{"formula": "ordered W0.5Mo0.5S2", "sg": "R3m, #160", "case": "Al dopant on a Mo site (AlMo) (site 2 of 2), doped with 25% aluminum", "xc": "HSE06+D3(BJ)", "computed E_LUMO − E_HOMO [eV]": 0.000}
{"formula": "MgHg3S3Se", "sg": "R3m", "case": "neutral Mg-on-Hg antisite (next to 3 S and 1 Se), 32-atom cell", "xc": "r²SCAN", "computed E_LUMO − E_HOMO [eV]": 0.140}
{"formula": "Pb2Sn3HgS6", "sg": "P1, #1", "case": "Bi dopant on a Sn site (BiSn) (site 2 of 3), on 1 of 9 sublattice sites", "xc": "HSE", "computed E_LUMO − E_HOMO [eV]": 0.000}
{"formula": "Ga4BAs3Sb2", "sg": "R3m", "xc": "LDA", "computed E_LUMO − E_HOMO [eV]": 0.000}
{"formula": "ordered Si0.5Ge0.4Sn0.1", "sg": "C2, #5", "xc": "HSE", "computed E_LUMO − E_HOMO [eV]": 0.952}
{"formula": "ordered InAs0.5Sb0.5", "sg": "P1, #1", "xc": "HSE", "computed E_LUMO − E_HOMO [eV]": 0.188}
{"formula": "BaAg2TiF8", "sg": "P2/m, #10", "case": "neutral F vacancy (VF) (1-fold site), cell size N_atoms = 36", "xc": "HISS", "computed E_LUMO − E_HOMO [eV]": 2.877, "net spin magnetization integrated over the cell [μB]": 1, "highest spin moment of any atom [μB]": 0.782}
{"formula": "SrTi2Nb2O6", "sg": "Cmmm, #65", "xc": "N12", "computed E_LUMO − E_HOMO [eV]": 0.000}
{"formula": "AsOF", "sg": "Pna21, #33", "case": "neutral F vacancy (VF), cell size N_atoms = 24", "xc": "HSE06+D3(BJ)", "computed E_LUMO − E_HOMO [eV]": 2.435, "net spin magnetization integrated over the cell [μB]": 1, "highest spin moment of any atom [μB]": 0.413}
{"formula": "ordered InP0.375As0.25Sb0.375", "sg": "Cm, #8", "case": "neutral In vacancy (VIn) (site 3 of 8), cell size N_atoms = 48", "xc": "HSE", "computed E_LUMO − E_HOMO [eV]": 0.000, "highest spin moment of any atom [μB]": 0.130}
{"formula": "rhombohedral barium bismuth oxide", "case": "Pd dopant on a Bi site (PdBi) (site 2 of 2), on 1 of 8 sublattice sites", "xc": "BEEF-vdW", "computed E_LUMO − E_HOMO [eV]": 0.000}
{"formula": "SrPtO3", "sg": "Cmcm, #63", "case": "neutral O vacancy (VO) (4-fold site), cell size N_atoms = 30", "xc": "LDA", "computed E_LUMO − E_HOMO [eV]": 0.000}
{"formula": "In6NP4As", "sg": "P3m1", "xc": "HSE", "computed E_LUMO − E_HOMO [eV]": 0.142}
{"formula": "ordered In0.25Al0.75P0.75As0.25", "sg": "R3m, #160", "case": "neutral In antisite on the P site (InP) (next to 1 Al and 3 In), cell size N_atoms = 32", "xc": "BLYP", "computed E_LUMO − E_HOMO [eV]": 0.000}
{"formula": "ordered Mg0.25Cd0.25Hg0.5Te", "sg": "P-42m, #111", "case": "In dopant on a Cd site (InCd), on 1 of 4 sublattice sites", "xc": "WC", "computed E_LUMO − E_HOMO [eV]": 0.000}
{"formula": "beta-tungsten silicide", "case": "As dopant on a Si site (AsSi), doped with 5.56% arsenic", "measured": "WSi2 (hexagonal, P6222): band gap = 0.4 eV (film, thermal gap from intrinsic region above 800 K, metastable phase, sheet resistivity vs temperature)", "xc": "HSE", "computed E_LUMO − E_HOMO [eV]": 0.000, "computed max. energy gap near EF [eV]": 0.218}
{"formula": "palmierite-type strontium orthovanadate", "case": "Ce dopant on a vanadium site (Ce_{V}), on 1 of 4 sublattice sites", "xc": "DD-r2SCANH", "computed E_LUMO − E_HOMO [eV]": 0.000}
{"formula": "La4MnOSe6", "sg": "P63mc", "case": "Hf substituting for La (site 1 of 2), 1 in 8", "xc": "MN15", "remark": "doubtful", "computed E_LUMO − E_HOMO [eV]": 1.603}
{"formula": "TiSn3S4Se4", "sg": "C2, #5", "case": "Cl dopant on a Se site (ClSe) (site 1 of 2), on 1 of 8 sublattice sites", "xc": "LDA", "computed E_LUMO − E_HOMO [eV]": 0.000}
{"formula": "sodium zinc arsenate (NaZnAsO4)", "sg": "I-4, #82", "case": "Sb dopant on a Zn site (SbZn), on 1 of 5 sublattice sites", "xc": "HSE", "computed E_LUMO − E_HOMO [eV]": 1.829, "net spin magnetization integrated over the cell [μB]": 1, "highest spin moment of any atom [μB]": 0.241}
{"formula": "ordered NbAs0.5P0.5", "sg": "Pc, #7", "case": "Hf dopant on a Nb site (HfNb) (next to 1 As and 5 P), on 1 of 16 sublattice sites", "xc": "HSE", "remark": "doubtful", "computed E_LUMO − E_HOMO [eV]": 0.000}
{"formula": "ordered GaP0.125As0.875", "sg": "R3, #146", "case": "Ge dopant on an As site (GeAs) (site 1 of 3), on 1 of 14 sublattice sites", "xc": "PBEsol+D3", "computed E_LUMO − E_HOMO [eV]": 0.000}
{"formula": "HfPt2S2Se4", "sg": "P3m1, #156", "case": "neutral Se vacancy (VSe) (site 3 of 4), cell size N_atoms = 36", "xc": "HSE06+D3(BJ)", "computed E_LUMO − E_HOMO [eV]": 0.138}
{"formula": "ReOF2", "case": "sheet", "xc": "GGA-PBEsol", "computed E_LUMO − E_HOMO [eV]": 0.000}
{"formula": "ordered Zr0.5Ti0.5SeTe", "case": "nanosheet", "xc": "r²SCAN", "computed E_LUMO − E_HOMO [eV]": 0.000}
{"formula": "kesterite copper zinc tin selenide", "sg": "I-4, #82", "case": "Ge dopant on a Sn site (GeSn), on 1 of 4 sublattice sites", "xc": "OFR2", "remark": "doubtful: the k-points may have missed a band edge, or a crossing of bands", "computed E_LUMO − E_HOMO [eV]": 0.051}
{"formula": "ordered Ge0.75Si0.25", "sg": "P3m1, #156", "case": "Bi dopant on a Si site (BiSi) (site 1 of 4), on 1 of 12 sublattice sites", "xc": "GAM", "computed E_LUMO − E_HOMO [eV]": 0.000}
{"formula": "ordered GaAs0.75Sb0.25", "sg": "I-42m, #121", "case": "neutral Ga antisite on the As site (GaAs) (site 1 of 2), cell size N_atoms = 40", "xc": "optB88-vdW", "computed E_LUMO − E_HOMO [eV]": 0.000}
{"formula": "Ba3InS4Cl", "sg": "I4/mcm, #140", "case": "neutral In vacancy (VIn), cell size N_atoms = 36", "xc": "GGA-PBEsol", "computed E_LUMO − E_HOMO [eV]": 0.482}
{"formula": "ordered Sn0.125Ge0.6875Si0.1875", "sg": "Pm, #6", "case": "In dopant on a Ge site (InGe) (site 7 of 11), on 1 of 22 sublattice sites", "xc": "r2SCAN+SOC", "computed E_LUMO − E_HOMO [eV]": 0.000}
{"formula": "strontium oxyorthosilicate (Sr3SiO5)", "sg": "P4/ncc, #130", "case": "Ir dopant on a Sr site (IrSr) (6-fold site), on 1 of 12 sublattice sites", "xc": "MS-PBEl", "computed E_LUMO − E_HOMO [eV]": 0.228}
{"formula": "SnGe2Si9", "sg": "Cm", "case": "neutral Sn interstitial, 36-atom cell", "xc": "DD-RSH-CAM", "computed E_LUMO − E_HOMO [eV]": 0.099}